First-principles data

We ran PET-OMat-S (machine-learned potential) on GaAl3 in P21/m and found that its V/N is 16.9 A^3/atom.